DFT results

When bcc Au is calculated with AM05, the avg. Fermi velocity vF is 14.07 10⁵ m/s.

When IrAgCu [P3m1] (on the lattice of CoAgCu) is calculated with DFT (r2SCAN) (remark: doubtful), the avg. Fermi velocity vF is 4.385 10⁵ m/s.

We ran r²SCAN+rVV10 on Ga2NSb [P3m1] (remark: doubtful) and found that its avg. Fermi velocity vF is 4.945 10⁵ m/s.

We ran DFT (LDA) on Ag3In [P-3m1] (+2.4% biaxial strain in the (0001) plane, other dimensions held) (remark: doubtful) and found that its avg. Fermi velocity vF is 11.29 10⁵ m/s.

We ran DFT (PBEsol) on TiNbN2 [No. 123] (+1.6% biaxial strain in the (110) plane) (remark: doubtful) and found that its avg. Fermi velocity vF is 7.380 10⁵ m/s.

When CuGaO2 [I4mm] (at 8 GPa) is calculated with r²SCAN+D3(BJ)-ATM, the avg. Fermi velocity vF is 4.726 10⁵ m/s.

We ran rVV10 on L12 Cu3Ag [No. 221] (-1% biaxial strain in the (001) plane) (remark: doubtful) and found that its avg. Fermi velocity vF is 8.521 10⁵ m/s.

We ran DFT (PBE) on PtCoO2 [No. 166] (+1% uniaxial strain along [0001]) and found that its avg. Fermi velocity vF is 5.952 10⁵ m/s.